DFT (PBEsol) gives tetragonal LaY4In5 [No. 123] a density of states within about 0.4 eV of the Fermi level of 0.600 states/eV per atom. DFT-LDA predicts that tetragonal Pt5NiP [No. 123] (remark: not the ground state; doubtful) has a density of states within about 0.4 eV of the Fermi level of 1.181 states/eV per atom. r2SCAN+SOC predicts that Cu on the Al site in tetragonal Ni3ZnAl2 [No. 123] (1 in 8) has a density of states within about 0.4 eV of the Fermi level of 0.510 states/eV per atom. AM05 gives infinite-layer CaFeO2 [No. 123] a density of states within about 0.4 eV of the Fermi level of 0.639 states/eV per atom, a spin polarisation near the Fermi level of -99.26 % and a largest spin moment on one atom of 3.466 μB. TPSS gives a neutral Al-on-Mo antisite in WMo2Al [Fm-3m] (32-atom cell) a density of states within about 0.4 eV of the Fermi level of 0.855 states/eV per atom. DFT (PBEsol) gives neutral antisite Sn on the Pt sublattice (site 2 of 3) in tetragonal Ca2MgPt4Sn3 [No. 115] (30-atom cell) a density of states within about 0.4 eV of the Fermi level of 0.481 states/eV per atom. MVS predicts that Al on the Mg site in tetragonal Mg2PdNi [No. 123] (1 in 16) has a density of states within about 0.4 eV of the Fermi level of 0.393 states/eV per atom. r2SCAN meta-GGA gives Sn on the Si site in tetragonal Co2CuSi2 [No. 127] (1 in 12) a density of states within about 0.4 eV of the Fermi level of 0.335 states/eV per atom. DFT (PBEsol) predicts that tetragonal YScAg4 [No. 123] has a density of states within about 0.4 eV of the Fermi level of 0.426 states/eV per atom. r2SCAN+SOC predicts that orthorhombic Ca2Rh4InSb3 [No. 21] has a density of states within about 0.4 eV of the Fermi level of 0.554 states/eV per atom. r2SCAN+D3(BJ) predicts that neutral antisite W on the Mo sublattice in monoclinic ordered ZrW0.5Mo0.5C2 [No. 10] (32-atom cell) has a density of states within about 0.4 eV of the Fermi level of 0.285 states/eV per atom. r2SCAN meta-GGA gives a neutral Cu-site vacancy in tetragonal CuZn2Al [No. 139] (36-atom cell) a density of states within about 0.4 eV of the Fermi level of 0.308 states/eV per atom. WC predicts that a neutral O vacancy (site 2 of 5) in Sr2LaMn2O7 [I4mm] (48-atom cell) has a density of states within about 0.4 eV of the Fermi level of 0.131 states/eV per atom, a spin polarisation near the Fermi level of 62.65 %, a net spin moment of the cell of 29.9 μB and a largest spin moment on one atom of 3.553 μB. r2SCAN meta-GGA predicts that H on the O site in corundum-type vanadium sesquioxide (1 in 24) has a density of states within about 0.4 eV of the Fermi level of 0.440 states/eV per atom, a spin polarisation near the Fermi level of 99.05 %, a net spin moment of the cell of 33 μB and a largest spin moment on one atom of 1.766 μB. BEEF-vdW gives monoclinic TaMoSiC3 [No. 8] a density of states within about 0.4 eV of the Fermi level of 0.499 states/eV per atom. HSE06 hybrid DFT predicts that Be on the Ni site in L12 trinickel silicide (1 in 24) has a density of states within about 0.4 eV of the Fermi level of 0.229 states/eV per atom. r2SCAN meta-GGA gives Nb on the Ti site (site 1 of 2) in orthorhombic Ti3Rh [No. 63] (1 in 24) a density of states within about 0.4 eV of the Fermi level of 0.915 states/eV per atom. HSE06 hybrid DFT predicts that I on the Se site (3-fold site) in cubic Rh4InSe8 [No. 216] (12.5% I) has a density of states within about 0.4 eV of the Fermi level of 0.040 states/eV per atom. optPBE-vdW gives orthorhombic Ba4Ni [No. 43] a density of states within about 0.4 eV of the Fermi level of 1.006 states/eV per atom. vdW-DF-cx predicts that B2 TiRu has a density of states within about 0.4 eV of the Fermi level of 0.299 states/eV per atom. HSE06 hybrid DFT predicts that Zn on the Be site (11-fold site) in tetragonal tetraberyllium boride [No. 129] (2.5% Zn) has a density of states within about 0.4 eV of the Fermi level of 0.074 states/eV per atom. r2SCAN meta-GGA gives Pd substituting for Ni in Mo7Ni [Im-3m] (1 in 4) a density of states within about 0.4 eV of the Fermi level of 0.841 states/eV per atom. DFT (PBEsol) gives neutral antisite Ti on the In sublattice in tetragonal ordered Hf4.5Ti0.5In [No. 123] (24-atom cell) a density of states within about 0.4 eV of the Fermi level of 1.181 states/eV per atom. r2SCAN+rVV10 predicts that rhombohedral Rh3Co4 [No. 160] has a density of states within about 0.4 eV of the Fermi level of 1.042 states/eV per atom, a spin polarisation near the Fermi level of -41.54 % and a largest spin moment on one atom of 2.155 μB.